Relaxed structures from a DFT study of C on N's site at the threading screw (c-type) dislocation in AlN (P63mc)

They can include metastable forms and reference structures, such as a clean host or a free molecule. Learned potentials proposed many of the starting structures, and made any amorphous part.

The defect in the dipole's cell (Al336CN335, charge -1), relaxed in r2SCAN:
672
Lattice="17.0646 -18.8737 2.4891 20.2065 18.8737 -2.4891 0 0 9.9566" pbc="T T T"
N 26.635 11.7 -1.417
N 17.378 11.657 -1.322
N 15.837 14.307 -1.318
N 20.45 11.694 -1.195
N 23.542 11.701 -1.232
N 18.875 14.413 -1.069
Al 14.236 9.868 -1.019
N 21.98 14.411 -1.03
Al 26.663 9.896 -0.88
Al 15.811 7.208 -0.825
Al 25.117 7.201 -0.768
Al 17.356 9.873 -0.761
Al 15.794 12.531 -0.81
N 20.391 17.116 -0.757
Al 18.912 7.181 -0.654
Al 20.452 9.888 -0.653
Al 23.556 9.894 -0.694
Al 25.104 12.588 -0.67
Al 17.364 4.495 -0.565
Al 23.585 4.489 -0.557
Al 22.016 7.188 -0.635
Al 18.882 12.59 -0.607
Al 21.991 12.59 -0.563
Al 20.473 4.489 -0.485
Al 17.277 15.286 -0.463
Al 20.41 15.282 -0.36
N 34.341 1.81 -0.212
N 4.898 4.504 -0.094
Al 1.768 0.883 0.116
Al 4.871 0.883 0.107
N 7.969 4.604 0.105
Al 14.139 -0.92 0.196
Al 26.582 -0.94 0.243
Al 35.928 0.875 0.178
N 31.238 1.879 0.217
N 9.325 2.062 0.175
N 32.857 4.553 0.228
Al 7.921 0.929 0.261
Al 32.83 0.827 0.374
N 9.596 7.191 0.406
Al 15.785 -3.573 0.492
Al 25.11 -3.603 0.507
Al 6.438 3.593 0.493
N 11.157 9.874 0.545
N 11.068 -4.482 0.604
N 11.157 4.484 0.592
N 29.733 4.55 0.644
N 29.764 -4.591 0.658
Al 11.061 1.498 0.673
Al 12.675 -3.516 0.825
Al 29.634 -1.317 0.75
Al 7.975 6.341 0.814
N 12.712 7.184 0.761
Al 26.621 -6.347 0.885
Al 28.117 -3.77 0.932
Al 31.35 3.651 0.941
Al 9.44 3.761 0.888
N 28.188 7.219 0.858
N 14.264 9.877 0.882
N 28.208 1.847 1
N 12.878 1.948 1.042
N 26.63 9.893 1.02
N 7.967 -4.472 1.062
N 31.313 -2.001 1.138
N 14.291 4.539 1.094
N 26.634 4.515 1.083
N 15.826 7.194 1.075
N 25.089 7.198 1.131
N 17.37 9.883 1.137
N 15.82 12.575 1.082
Al 11.133 -6.266 1.182
N 9.546 -1.733 1.229
Al 11.119 6.29 1.169
N 18.914 7.171 1.247
N 20.454 9.893 1.248
N 23.541 9.901 1.207
N 25.081 12.605 1.232
Al 9.571 -8.968 1.317
Al 29.736 -6.338 1.283
Al 29.86 1.164 1.336
N 17.363 4.462 1.335
N 23.562 4.472 1.346
Al 29.782 6.321 1.264
N 22.005 7.182 1.267
Al 12.677 8.985 1.319
N 18.901 12.61 1.292
N 21.989 12.608 1.337
N 4.881 -4.465 1.356
N 20.465 4.463 1.417
N 17.326 15.329 1.429
Al 9.556 -3.612 1.52
N 6.403 -1.768 1.54
N 25.132 1.768 1.512
Al 28.23 3.643 1.488
Al 28.22 9.002 1.457
Al 14.229 11.68 1.474
N 20.424 15.311 1.537
Al 8.008 -6.287 1.554
Al 31.287 -3.731 1.637
N 15.789 1.741 1.572
Al 12.711 3.671 1.558
Al 14.244 6.333 1.573
Al 26.67 6.311 1.613
Al 15.794 8.995 1.622
N 3.312 -1.762 1.689
N 34.269 -1.736 1.719
N 18.909 1.76 1.655
N 22.027 1.761 1.651
Al 25.105 8.989 1.709
Al 26.644 11.664 1.666
Al 17.348 6.287 1.807
Al 23.567 6.288 1.837
Al 18.9 8.98 1.799
Al 22.003 8.987 1.829
Al 17.339 11.679 1.757
Al 23.544 11.689 1.846
Al 15.73 14.393 1.752
Al 6.448 -3.603 1.925
Al 15.789 3.6 1.908
Al 25.136 3.6 1.907
Al 20.46 6.283 1.9
Al 20.436 11.689 1.88
N 17.327 -0.933 1.984
N 20.456 -0.93 1.964
N 23.571 -0.938 1.981
N 1.761 0.928 2.018
N 4.873 0.933 2.014
Al 18.849 14.395 2.004
Al 21.973 14.386 2.045
Al 3.328 -3.595 2.092
N 14.115 -0.976 2.117
N 26.631 -0.922 2.101
N 7.927 0.944 2.127
N 35.903 0.934 2.074
Al 18.907 3.593 2.061
Al 22.024 3.591 2.062
Al 7.856 -0.881 2.238
Al 10.653 -0.713 2.21
Al 14.157 0.943 2.182
Al 26.669 0.909 2.15
N 18.893 -3.611 2.253
N 22.012 -3.615 2.264
Al 17.343 0.907 2.326
Al 20.47 0.905 2.347
Al 23.592 0.904 2.315
N 32.732 0.937 2.268
Al 20.379 17.08 2.303
N 18.85 -14.377 2.352
N 20.443 -6.295 2.436
N 15.768 -3.614 2.388
N 25.133 -3.617 2.409
Al 1.744 -0.909 2.403
Al 4.857 -0.909 2.353
Al 35.845 -0.917 2.419
N 10.963 1.002 2.434
N 6.457 3.619 2.399
N 15.733 -14.371 2.453
N 17.311 -11.683 2.528
N 20.42 -11.68 2.495
N 18.877 -8.986 2.525
N 17.33 -6.293 2.493
N 23.561 -6.303 2.529
Al 32.384 -0.98 2.469
N 23.519 -11.651 2.612
N 15.773 -8.988 2.639
N 21.985 -8.979 2.555
N 14.208 -11.653 2.705
N 25.107 -8.996 2.736
N 14.217 -6.325 2.694
N 12.645 -3.671 2.73
Al 15.763 -1.764 2.725
Al 18.9 -1.78 2.654
Al 22.021 -1.782 2.66
C 29.876 -0.413 2.699
Al 3.318 1.779 2.696
N 9.545 3.691 2.749
N 8.019 6.318 2.713
N 26.669 -6.31 2.785
N 28.242 -3.636 2.781
Al 25.131 -1.772 2.768
Al 6.41 1.784 2.788
N 31.288 3.682 2.826
Al 17.3 -15.299 2.904
Al 20.402 -15.297 2.874
N 12.65 -8.969 2.891
Al 20.455 -4.475 2.904
Al 34.342 1.746 2.853
N 9.605 8.971 2.886
Al 18.869 -12.597 3.048
N 11.091 -11.647 3.001
Al 17.347 -4.473 2.964
Al 23.568 -4.478 2.984
Al 4.891 4.483 2.981
Al 14.203 -15.3 3.081
Al 21.964 -12.588 3.09
Al 20.431 -9.886 3.113
Al 18.894 -7.18 3.071
Al 21.993 -7.174 3.095
N 11.086 -6.283 3.084
Al 28.268 -1.76 3.054
Al 9.482 1.847 3.059
N 11.159 6.265 3.07
Al 15.769 -12.592 3.153
Al 17.336 -9.893 3.153
Al 23.521 -9.87 3.226
N 9.536 -8.967 3.216
Al 15.8 -7.192 3.197
N 29.777 -6.301 3.182
Al 14.253 -4.524 3.177
N 29.664 1.051 3.214
Al 7.967 4.517 3.236
N 29.743 6.323 3.163
N 12.714 8.955 3.219
Al 14.235 -9.871 3.334
Al 25.093 -7.189 3.273
Al 26.667 -4.485 3.268
Al 12.731 -1.945 3.311
Al 31.358 1.901 3.346
Al 32.884 4.532 3.298
Al 12.682 -12.553 3.398
N 9.415 -3.715 3.389
N 28.172 3.634 3.387
N 28.193 9.005 3.357
N 14.275 11.651 3.372
Al 26.637 -9.887 3.477
Al 12.684 -7.181 3.481
N 7.95 -6.317 3.455
N 31.337 -3.602 3.488
N 12.68 3.52 3.457
N 14.258 6.261 3.468
N 26.639 6.302 3.513
Al 9.565 7.183 3.475
N 15.818 8.961 3.52
Al 11.127 -9.868 3.625
Al 28.197 -7.195 3.588
N 25.089 8.989 3.609
Al 11.13 9.876 3.623
N 26.63 11.682 3.566
N 15.846 14.357 3.648
Al 11.101 -4.494 3.67
Al 11.075 4.487 3.688
Al 29.775 4.532 3.736
N 17.362 6.258 3.706
N 23.552 6.27 3.738
N 18.916 8.963 3.698
N 22.004 8.979 3.73
N 17.377 11.662 3.653
N 23.544 11.7 3.747
Al 9.565 -7.189 3.838
Al 29.766 -4.477 3.772
N 6.411 -3.57 3.834
N 10.957 -1.376 3.8
N 15.803 3.556 3.8
N 25.106 3.564 3.811
N 20.462 6.264 3.799
Al 12.668 7.178 3.85
N 20.454 11.688 3.782
Al 28.222 7.212 3.935
N 18.9 14.396 3.906
N 21.993 14.408 3.947
N 3.316 -3.566 3.991
N 26.635 0.855 4.023
N 18.909 3.565 3.959
N 22.012 3.564 3.961
Al 14.233 9.87 3.959
N 7.881 -0.868 4.083
N 14.153 0.865 4.098
Al 28.14 1.889 4.098
Al 14.214 4.482 4.149
Al 26.66 9.885 4.102
Al 15.797 12.556 4.14
Al 7.954 -4.583 4.177
Al 9.274 -2.046 4.216
N 17.337 0.874 4.219
N 20.463 0.876 4.246
N 23.573 0.87 4.214
Al 26.671 4.527 4.174
Al 15.788 7.18 4.151
Al 25.112 7.199 4.211
Al 17.348 9.87 4.212
N 20.438 17.113 4.21
N 1.747 -0.876 4.302
N 4.849 -0.876 4.252
N 35.881 -0.861 4.314
Al 12.504 1.772 4.264
Al 18.901 7.177 4.322
Al 22.011 7.186 4.344
Al 20.45 9.883 4.325
Al 23.555 9.893 4.284
Al 25.106 12.588 4.308
Al 4.879 -4.495 4.434
N 32.665 -0.773 4.381
Al 17.337 4.485 4.41
Al 23.578 4.488 4.424
Al 18.889 12.578 4.37
Al 21.995 12.587 4.414
Al 20.462 4.486 4.493
Al 17.329 15.269 4.491
N 15.828 -1.821 4.62
N 18.923 -1.809 4.553
N 22.047 -1.811 4.561
N 3.34 1.806 4.597
Al 15.738 1.799 4.594
Al 25.156 1.788 4.615
Al 20.432 15.278 4.61
Al 6.404 -1.805 4.675
N 25.196 -1.82 4.672
Al 34.254 -1.765 4.72
N 6.487 1.804 4.689
Al 18.899 1.8 4.723
Al 22.03 1.796 4.726
N 17.292 -15.265 4.804
N 20.407 -15.263 4.775
N 20.467 -4.496 4.806
Al 3.305 -1.802 4.771
Al 30.793 -1.223 4.81
N 34.358 1.842 4.76
N 18.869 -12.579 4.948
N 17.351 -4.501 4.864
N 23.594 -4.504 4.888
N 28.417 -1.893 4.906
N 9.67 1.848 4.915
N 4.919 4.493 4.884
N 14.173 -15.267 4.976
N 21.979 -12.573 4.992
N 20.438 -9.884 5.015
N 18.896 -7.191 4.972
N 22.009 -7.188 4.996
Al 20.484 -0.887 5.04
N 15.753 -12.574 5.053
N 17.33 -9.893 5.054
N 23.547 -9.879 5.125
N 15.796 -7.217 5.097
N 14.278 -4.601 5.074
N 12.921 -2.06 5.142
Al 17.377 -0.883 5.055
Al 23.615 -0.888 5.063
Al 1.772 0.884 5.094
Al 4.9 0.881 5.095
N 8.043 4.505 5.126
Al 17.264 -17.1 5.215
N 14.212 -9.867 5.234
N 25.126 -7.206 5.171
N 26.726 -4.521 5.162
Al 26.832 -0.979 5.165
Al 14.326 -0.926 5.222
Al 8.1 0.922 5.191
Al 35.919 0.883 5.154
N 31.344 2.085 5.179
N 32.869 4.605 5.196
N 12.651 -12.535 5.292
Al 18.915 -3.576 5.331
Al 22.027 -3.58 5.339
Al 18.853 -14.398 5.429
N 12.654 -7.186 5.383
Al 32.815 0.951 5.358
N 9.607 7.175 5.373
Al 15.75 -14.399 5.529
N 11.095 -9.865 5.525
N 28.242 -7.223 5.484
Al 20.452 -6.274 5.514
Al 15.811 -3.59 5.454
Al 25.141 -3.589 5.494
Al 6.46 3.575 5.487
N 11.157 9.853 5.521
Al 17.326 -11.695 5.606
Al 20.42 -11.688 5.572
Al 18.888 -8.983 5.602
Al 21.984 -8.976 5.635
Al 17.354 -6.28 5.567
Al 23.558 -6.28 5.61
N 11.091 -4.482 5.569
Al 11.187 -1.493 5.648
N 11.177 4.484 5.582
N 29.723 4.574 5.637
Al 23.511 -11.673 5.698
Al 15.8 -8.994 5.72
N 9.538 -7.18 5.739
N 29.839 -4.523 5.675
N 12.708 7.168 5.747
Al 14.233 -11.666 5.782
Al 25.09 -8.989 5.812
Al 14.277 -6.334 5.787
Al 9.57 3.521 5.809
Al 8.012 6.285 5.784
N 28.182 7.237 5.834
Al 26.662 -6.295 5.854
Al 12.808 -3.756 5.858
Al 28.254 -3.543 5.86
Al 29.831 1.244 5.923
N 28.108 1.921 5.942
N 14.266 9.854 5.858
Al 12.682 -8.977 5.969
N 9.369 -1.945 6.027
Al 31.371 3.75 5.962
N 14.279 4.473 6.031
N 15.821 7.17 6.047
N 26.638 9.917 6.001
N 15.848 12.512 6.039
Al 11.126 -11.66 6.081
Al 11.131 -6.283 6.147
N 7.957 -4.537 6.082
N 26.627 4.538 6.071
N 25.088 7.21 6.11
N 17.377 9.857 6.111
N 12.699 1.736 6.195
Al 11.115 6.27 6.159
Al 29.773 6.345 6.244
N 18.917 7.165 6.223
N 22.008 7.18 6.245
N 20.459 9.888 6.227
N 23.545 9.907 6.184
N 25.093 12.616 6.207
Al 9.573 -8.975 6.293
Al 29.753 -6.3 6.254
N 4.885 -4.462 6.334
N 17.364 4.464 6.313
N 23.567 4.468 6.325
Al 12.678 8.968 6.297
N 18.911 12.593 6.272
N 21.998 12.606 6.315
N 20.469 4.463 6.394
Al 28.222 9.017 6.438
Al 14.24 11.647 6.447
N 17.359 15.297 6.4
Al 9.536 -3.666 6.542
N 25.149 1.74 6.518
N 15.837 1.768 6.497
Al 12.689 3.616 6.49
Al 28.218 3.661 6.499
Al 14.239 6.289 6.528
N 20.446 15.305 6.511
Al 8.004 -6.328 6.556
Al 31.343 -3.638 6.615
N 31.427 -1.8 6.571
N 34.446 -1.764 6.624
N 6.457 -1.74 6.571
N 18.924 1.762 6.626
N 22.036 1.758 6.629
Al 26.667 6.327 6.597
Al 15.795 8.973 6.595
Al 26.666 11.698 6.644
N 3.339 -1.76 6.673
Al 25.111 9.002 6.687
Al 17.359 11.641 6.736
Al 17.35 6.284 6.785
Al 23.571 6.287 6.814
Al 18.907 8.969 6.777
Al 22.009 8.986 6.807
Al 23.556 11.694 6.823
Al 15.834 14.257 6.756
Al 6.457 -3.598 6.904
N 20.481 -0.93 6.941
Al 15.795 3.603 6.886
Al 25.144 3.591 6.886
Al 20.464 6.281 6.877
Al 20.448 11.682 6.86
N 17.371 -0.933 6.961
N 23.609 -0.942 6.961
N 1.784 0.928 6.996
N 4.915 0.933 6.991
Al 18.912 3.594 7.035
Al 22.029 3.589 7.04
Al 18.882 14.377 6.986
Al 21.993 14.383 7.024
N 17.272 -17.064 7.117
Al 3.339 -3.594 7.072
N 26.816 -1.029 7.074
N 14.321 -0.942 7.087
Al 26.734 0.879 7.111
N 35.929 0.933 7.061
N 8.127 0.976 7.112
N 18.907 -3.612 7.232
N 22.023 -3.619 7.239
Al 8.089 -0.942 7.176
Al 11.577 0.729 7.175
Al 14.38 0.885 7.197
N 32.807 0.971 7.239
N 18.858 -14.378 7.331
Al 4.902 -0.907 7.333
Al 32.97 -0.909 7.336
Al 30.269 -0.564 7.3
Al 17.38 0.908 7.299
Al 20.482 0.905 7.324
Al 23.601 0.9 7.297
Al 20.431 17.066 7.3
N 15.742 -14.359 7.43
N 20.449 -6.299 7.415
N 15.791 -3.617 7.36
N 25.141 -3.638 7.389
N 11.29 -0.988 7.401
Al 1.781 -0.908 7.381
Al 35.954 -0.918 7.404
N 6.477 3.614 7.383
N 17.317 -11.68 7.507
N 20.428 -11.686 7.474
N 18.883 -8.989 7.503
N 21.992 -8.991 7.535
N 17.339 -6.297 7.468
N 23.563 -6.31 7.509
N 23.54 -11.685 7.595
N 15.778 -8.982 7.619
Al 18.925 -1.781 7.635
Al 22.038 -1.786 7.634
N 14.216 -11.636 7.681
N 25.108 -9.013 7.71
N 14.233 -6.312 7.687
N 26.672 -6.349 7.746
N 12.702 -3.686 7.718
Al 15.835 -1.782 7.745
Al 25.17 -1.787 7.707
Al 3.344 1.78 7.669
Al 6.48 1.766 7.724
N 9.599 3.672 7.714
N 8.03 6.325 7.676
N 28.257 -3.693 7.77
N 29.759 1.171 7.839
Al 34.387 1.787 7.843
Al 17.303 -15.296 7.88
Al 20.413 -15.299 7.851
N 12.651 -8.96 7.869
Al 17.359 -4.479 7.94
Al 20.463 -4.478 7.883
N 31.328 3.721 7.85
N 9.598 8.963 7.864
Al 14.205 -15.271 8.048
Al 18.873 -12.598 8.026
N 11.089 -11.632 7.982
Al 18.899 -7.183 8.05
N 11.09 -6.259 8.049
Al 23.568 -4.485 7.968
Al 12.764 -1.839 8.023
Al 4.902 4.475 7.962
Al 15.773 -12.582 8.129
Al 21.973 -12.599 8.071
Al 17.339 -9.891 8.133
Al 20.434 -9.891 8.092
Al 21.996 -7.183 8.074
N 29.783 -6.352 8.149
N 11.161 6.282 8.062
N 29.742 6.334 8.14
Al 23.529 -9.893 8.202
N 9.538 -8.948 8.194
Al 15.809 -7.189 8.184
Al 25.092 -7.208 8.245
Al 14.281 -4.509 8.204
Al 26.655 -4.542 8.211
Al 7.993 4.527 8.164
N 12.714 8.961 8.197
Al 14.239 -9.86 8.314
Al 28.217 -1.964 8.336
Al 9.508 1.949 8.299
Al 31.334 1.913 8.272
Al 32.914 4.553 8.293
N 28.193 9.01 8.337
N 14.271 11.642 8.349
Al 12.693 -12.521 8.378
N 9.566 -3.515 8.441
N 28.184 3.616 8.393
N 12.829 3.715 8.36
N 14.298 6.315 8.429
Al 26.636 -9.906 8.451
Al 12.687 -7.17 8.454
N 7.99 -6.258 8.451
N 31.424 -3.789 8.493
N 26.643 6.302 8.496
Al 9.565 7.182 8.459
N 15.829 8.975 8.496
Al 11.126 -9.854 8.606
Al 28.192 -7.224 8.563
Al 11.145 4.496 8.648
N 25.093 8.994 8.587
Al 11.123 9.862 8.603
Al 29.77 -4.572 8.738
Al 11.173 -4.478 8.666
Al 29.782 4.542 8.709
N 17.374 6.267 8.687
N 23.556 6.272 8.715
N 18.921 8.965 8.678
N 22.005 8.982 8.708
Al 9.581 -7.169 8.829
N 6.442 -3.555 8.795
N 11.282 1.379 8.776
N 15.832 3.57 8.795
N 25.11 3.565 8.783
N 20.468 6.265 8.777
Al 12.684 7.189 8.817
N 29.891 -1.294 8.855
N 18.925 3.566 8.935
N 22.019 3.566 8.939
Al 28.223 7.216 8.917
N 3.338 -3.566 8.971
N 26.7 0.841 9.006
N 14.356 0.868 9.044
Al 28.33 1.819 9.043
Al 8.034 -4.477 9.136
N 8.093 -0.864 9.092
Al 26.681 4.515 9.144
Al 14.291 4.584 9.146
N 4.907 -0.874 9.228
N 32.918 -0.874 9.201
N 17.386 0.875 9.199
N 20.478 0.875 9.224
N 23.585 0.87 9.193
Al 12.966 2.047 9.185
Al 31.503 -2.085 9.26
Al 9.744 -1.768 9.258
N 1.782 -0.879 9.282
N 35.95 -0.881 9.308
Al 4.91 -4.484 9.41
N 18.891 -1.808 9.536
N 22.006 -1.817 9.533
Al 6.508 -1.797 9.592
N 15.75 -1.805 9.647
N 25.091 -1.842 9.601
N 3.323 1.809 9.57
N 6.417 1.822 9.621
Al 15.834 1.805 9.631
Al 25.185 1.795 9.564
Al 3.348 -1.802 9.743
Al 18.927 1.803 9.71
Al 22.042 1.799 9.705
N 17.302 -15.26 9.781
N 20.419 -15.263 9.751
N 17.324 -4.493 9.843
N 20.449 -4.498 9.784
Al 34.388 -1.817 9.784
N 18.87 -12.576 9.927
N 23.564 -4.514 9.868
N 12.568 -1.849 9.88
N 14.193 -15.244 9.951
N 15.758 -12.564 10.031
N 21.982 -12.58 9.971
N 17.324 -9.881 10.033
N 20.433 -9.885 9.993
N 18.884 -7.187 9.952
N 21.996 -7.193 9.974
Al 17.337 -0.881 10.045
Al 20.457 -0.887 10.019
Al 23.556 -0.89 10.033
N 23.538 -9.888 10.1
N 15.772 -7.186 10.081
N 25.098 -7.238 10.145
N 26.632 -4.624 10.106
N 14.199 -4.503 10.095
Al 17.288 -17.092 10.191
N 14.21 -9.856 10.213
N 27.982 -2.084 10.18
N 12.66 -12.52 10.275
Al 18.897 -3.576 10.309
Al 22.006 -3.581 10.319
Al 18.862 -14.396 10.407
N 12.64 -7.174 10.353
Al 15.765 -14.386 10.507
N 11.094 -9.856 10.504
N 28.219 -7.246 10.464
Al 17.342 -6.271 10.55
Al 20.443 -6.275 10.492
Al 17.328 -11.687 10.585
Al 20.422 -11.69 10.551
Al 18.885 -8.98 10.581
Al 21.979 -8.979 10.611
Al 23.544 -6.288 10.585
Al 23.514 -11.679 10.668
Al 15.792 -8.974 10.699
N 9.54 -7.17 10.726
Al 14.24 -11.654 10.764
Al 25.078 -9.006 10.791
Al 14.237 -6.28 10.759
Al 12.68 -8.964 10.947
Al 11.127 -11.652 11.059
N 17.27 -17.063 12.092
